Simulation summary

Compound  Case  Functional  Remark  Result
non-crystalline Ga-Zn oxide of metal composition Ga:Zn = 5:1  nearest metal to an H on metal at interstitial H (charge -1)  LAK on r²SCAN geometries  such values missed their lab check; a learned potential made the glass; some sites include a lasting rearrangement of the glass; most sites probably have a lower form  ⁷¹Ga QCC magnitude (C_Q), avg. of 7 sites where the metal is Ga 22.5 MHz; magnitude of the weakest ⁷¹Ga NMR quadrupolar coupling C_Q among 7 such Ga sites 10.4 MHz; maximum magnitude of C_Q(⁷¹Ga) over 7 such Ga sites 35.7 MHz; standard deviation (1σ) of the magnitude of the ⁷¹Ga quadrupolar coupling constant C_Q over 7 sites where that atom is Ga 9.4 MHz; size of the quadrupole coupling C_Q of ⁷¹Ga (mean over the 3 sites where it's bonded to 3 O and 1 H) 18.1 MHz; size of the quadrupole coupling C_Q of ⁷¹Ga (mean over the 3 sites where it's bonded to 4 O and 1 H) 24.4 MHz
low-density amorphous InGaZnO4 (4.75 g/cm³)  nearest metal to an H on metal at an O vacancy holding one H (charge -1; with two electrons trapped on metals)  HSE06 on r²SCAN geometries  such values missed their lab check; a learned potential made the glass; most sites may ionize in a larger cell; some sites include a lasting rearrangement of the glass; most sites are probably less stable than at charge +1  ⁷¹Ga QCC magnitude (C_Q), avg. of 16 sites where the metal is Ga 17.5 MHz; magnitude of the weakest ⁷¹Ga NMR quadrupolar coupling C_Q among 16 such Ga sites 8.1 MHz; maximum magnitude of C_Q(⁷¹Ga) over 16 such Ga sites 31.3 MHz; standard deviation (1σ) of the magnitude of the ⁷¹Ga quadrupolar coupling constant C_Q over 16 sites where that atom is Ga 7.5 MHz
non-crystalline In-Ga oxide of metal composition In:Ga = 1:2  metal with a share of the trapped electrons at an O vacancy (charge 0)  r²SCAN  such values missed their lab check; a learned potential made the glass  ⁷¹Ga QCC magnitude (C_Q), avg. of 9 sites where the metal is Ga 18.5 MHz; magnitude of the weakest ⁷¹Ga NMR quadrupolar coupling C_Q among 9 such Ga sites 9.4 MHz; maximum magnitude of C_Q(⁷¹Ga) over 9 such Ga sites 26.8 MHz; standard deviation (1σ) of the magnitude of the ⁷¹Ga quadrupolar coupling constant C_Q over 9 sites where that atom is Ga 5.1 MHz
a-In–Ga–Zn–O with cation ratio In:Ga:Zn = 3:2:1  metal atom (of those within 4 Å) whose 1s level changes most at interstitial H (charge +1)  LAK on r²SCAN geometries  such values missed their lab check; a learned potential made the glass  ⁷¹Ga QCC magnitude (C_Q), avg. of 4 sites where the metal is Ga 19.2 MHz; magnitude of the weakest ⁷¹Ga NMR quadrupolar coupling C_Q among 4 such Ga sites 14.0 MHz; maximum magnitude of C_Q(⁷¹Ga) over 4 such Ga sites 28.8 MHz; standard deviation (1σ) of the magnitude of the ⁷¹Ga quadrupolar coupling constant C_Q over 4 sites where that atom is Ga 6.6 MHz
a-In–Ga–Zn–O with cation ratio In:Ga:Zn = 5:1:3  metal with a share of the trapped electrons at an O vacancy (charge 0)  LAK on r²SCAN geometries  such values missed their lab check; a learned potential made the glass  ⁷¹Ga QCC magnitude (C_Q), avg. of 4 sites where the metal is Ga 18.3 MHz; magnitude of the weakest ⁷¹Ga NMR quadrupolar coupling C_Q among 4 such Ga sites 14.0 MHz; maximum magnitude of C_Q(⁷¹Ga) over 4 such Ga sites 27.7 MHz; standard deviation (1σ) of the magnitude of the ⁷¹Ga quadrupolar coupling constant C_Q over 4 sites where that atom is Ga 6.5 MHz
a-In–Ga–Zn–O with cation ratio In:Ga:Zn = 1:2:1  metal with a share of the trapped electrons at interstitial H (charge -1; with two electrons trapped on metals)  LAK on r²SCAN geometries  such values missed their lab check; a learned potential made the glass; some sites may ionize in a larger cell; most sites include a lasting rearrangement of the glass; most sites are probably less stable than at charge +1  ⁷¹Ga QCC magnitude (C_Q), avg. of 8 sites where the metal is Ga 17.6 MHz; magnitude of the weakest ⁷¹Ga NMR quadrupolar coupling C_Q among 8 such Ga sites 8.6 MHz; maximum magnitude of C_Q(⁷¹Ga) over 8 such Ga sites 27.5 MHz; standard deviation (1σ) of the magnitude of the ⁷¹Ga quadrupolar coupling constant C_Q over 8 sites where that atom is Ga 7.3 MHz
a-In–Ga–Zn–O with cation ratio In:Ga:Zn = 1:3:2  nearest metal to an H on metal at an O vacancy holding two H (charge 0)  r²SCAN  such values missed their lab check; a learned potential made the glass; some sites aren't minima in HSE06; some sites include a lasting rearrangement of the glass  ⁷¹Ga QCC magnitude (C_Q), avg. of 8 sites where the metal is Ga 18.2 MHz; magnitude of the weakest ⁷¹Ga NMR quadrupolar coupling C_Q among 8 such Ga sites 8.0 MHz; maximum magnitude of C_Q(⁷¹Ga) over 8 such Ga sites 28.4 MHz; standard deviation (1σ) of the magnitude of the ⁷¹Ga quadrupolar coupling constant C_Q over 8 sites where that atom is Ga 7.9 MHz
amorphous In-Ga-Zn oxide (In:Ga:Zn = 2:1:1)  metal atom (of those within 4 Å) whose 1s level changes most at interstitial H (charge +1)  r²SCAN  such values missed their lab check; a learned potential made the glass  ⁷¹Ga QCC magnitude (C_Q), avg. of 4 sites where the metal is Ga 20.8 MHz; magnitude of the weakest ⁷¹Ga NMR quadrupolar coupling C_Q among 4 such Ga sites 15.9 MHz; maximum magnitude of C_Q(⁷¹Ga) over 4 such Ga sites 25.4 MHz; standard deviation (1σ) of the magnitude of the ⁷¹Ga quadrupolar coupling constant C_Q over 4 sites where that atom is Ga 3.9 MHz
amorphous In-Ga oxide (In:Ga = 3:1)  metal with a share of the trapped electrons at interstitial H (charge -1; with two electrons trapped on metals)  LAK on r²SCAN geometries  such values missed their lab check; a learned potential made the glass; some sites may ionize in a larger cell; some sites include a lasting rearrangement of the glass; most sites are probably less stable than at charge +1  ⁷¹Ga QCC magnitude (C_Q), avg. of 4 sites where the metal is Ga 16.0 MHz; magnitude of the weakest ⁷¹Ga NMR quadrupolar coupling C_Q among 4 such Ga sites 14.0 MHz; maximum magnitude of C_Q(⁷¹Ga) over 4 such Ga sites 20.7 MHz; standard deviation (1σ) of the magnitude of the ⁷¹Ga quadrupolar coupling constant C_Q over 4 sites where that atom is Ga 3.1 MHz
a-In–Ga–Zn–O with cation ratio In:Ga:Zn = 5:1:6  nearest metal to an H on metal at an O vacancy holding one H (charge +1)  HSE06 on r²SCAN geometries  such values missed their lab check; a learned potential made the glass  ⁷¹Ga QCC magnitude (C_Q), avg. of 4 sites where the metal is Ga 15.6 MHz; magnitude of the weakest ⁷¹Ga NMR quadrupolar coupling C_Q among 4 such Ga sites 13.9 MHz; maximum magnitude of C_Q(⁷¹Ga) over 4 such Ga sites 17.5 MHz; standard deviation (1σ) of the magnitude of the ⁷¹Ga quadrupolar coupling constant C_Q over 4 sites where that atom is Ga 1.6 MHz
non-crystalline Ga-Zn oxide of metal composition Ga:Zn = 2:1  nearest metal to an H on metal at an O vacancy holding one H (charge +1)  HSE06 on r²SCAN geometries  such values missed their lab check; a learned potential made the glass; some sites include a lasting rearrangement of the glass  ⁷¹Ga QCC magnitude (C_Q), avg. of 6 sites where the metal is Ga 19.4 MHz; magnitude of the weakest ⁷¹Ga NMR quadrupolar coupling C_Q among 6 such Ga sites 14.4 MHz; maximum magnitude of C_Q(⁷¹Ga) over 6 such Ga sites 21.7 MHz; standard deviation (1σ) of the magnitude of the ⁷¹Ga quadrupolar coupling constant C_Q over 6 sites where that atom is Ga 2.8 MHz
a-In–Ga–Zn–O with cation ratio In:Ga:Zn = 1:3:6  nearest metal to an H on metal at an O vacancy holding one H (charge -1; with two electrons trapped on metals)  r²SCAN  such values missed their lab check; a learned potential made the glass; some sites may ionize in a larger cell; most sites are probably less stable than at charge +1  ⁷¹Ga QCC magnitude (C_Q), avg. of 6 sites where the metal is Ga 23.5 MHz; magnitude of the weakest ⁷¹Ga NMR quadrupolar coupling C_Q among 6 such Ga sites 17.9 MHz; maximum magnitude of C_Q(⁷¹Ga) over 6 such Ga sites 28.3 MHz; standard deviation (1σ) of the magnitude of the ⁷¹Ga quadrupolar coupling constant C_Q over 6 sites where that atom is Ga 4.1 MHz
non-crystalline In-Ga oxide of metal composition In:Ga = 1:5  nearest metal to an H on metal at an O vacancy holding one H (charge +1)  HSE06 on r²SCAN geometries  such values missed their lab check; a learned potential made the glass; some sites include a lasting rearrangement of the glass  ⁷¹Ga QCC magnitude (C_Q), avg. of 6 sites where the metal is Ga 20.8 MHz; magnitude of the weakest ⁷¹Ga NMR quadrupolar coupling C_Q among 6 such Ga sites 10.1 MHz; maximum magnitude of C_Q(⁷¹Ga) over 6 such Ga sites 37.3 MHz; standard deviation (1σ) of the magnitude of the ⁷¹Ga quadrupolar coupling constant C_Q over 6 sites where that atom is Ga 9.1 MHz; size of the quadrupole coupling C_Q of ⁷¹Ga (mean over the 3 sites where it's bonded to 3 O and 1 H) 26.6 MHz; size of the quadrupole coupling C_Q of ⁷¹Ga (mean over the 3 sites where it's bonded to 4 O and 1 H) 15.0 MHz
amorphous In-Ga-Zn oxide (In:Ga:Zn = 3:1:1)  metal with a share of the trapped electrons at an O vacancy (charge 0)  r²SCAN  such values missed their lab check; a learned potential made the glass; some sites may ionize in a larger cell  ⁷¹Ga QCC magnitude (C_Q), avg. of 6 sites where the metal is Ga 17.2 MHz; magnitude of the weakest ⁷¹Ga NMR quadrupolar coupling C_Q among 6 such Ga sites 11.6 MHz; maximum magnitude of C_Q(⁷¹Ga) over 6 such Ga sites 27.6 MHz; standard deviation (1σ) of the magnitude of the ⁷¹Ga quadrupolar coupling constant C_Q over 6 sites where that atom is Ga 5.6 MHz
amorphous In-Ga oxide (In:Ga = 1:1)  metal atom (of those within 4 Å) whose 1s level changes most at an O vacancy (charge +2)  r²SCAN  such values missed their lab check; a learned potential made the glass; some sites include a lasting rearrangement of the glass  ⁷¹Ga QCC magnitude (C_Q), avg. of 6 sites where the metal is Ga 18.2 MHz; magnitude of the weakest ⁷¹Ga NMR quadrupolar coupling C_Q among 6 such Ga sites 7.8 MHz; maximum magnitude of C_Q(⁷¹Ga) over 6 such Ga sites 25.4 MHz; standard deviation (1σ) of the magnitude of the ⁷¹Ga quadrupolar coupling constant C_Q over 6 sites where that atom is Ga 8.0 MHz
a-In–Ga–Zn–O with cation ratio In:Ga:Zn = 2:3:1  metal atom (of those within 4 Å) whose 1s level changes most at interstitial H (charge +1)  r²SCAN  such values missed their lab check; a learned potential made the glass  ⁷¹Ga QCC magnitude (C_Q), avg. of 5 sites where the metal is Ga 18.1 MHz; magnitude of the weakest ⁷¹Ga NMR quadrupolar coupling C_Q among 5 such Ga sites 8.1 MHz; maximum magnitude of C_Q(⁷¹Ga) over 5 such Ga sites 25.5 MHz; standard deviation (1σ) of the magnitude of the ⁷¹Ga quadrupolar coupling constant C_Q over 5 sites where that atom is Ga 7.5 MHz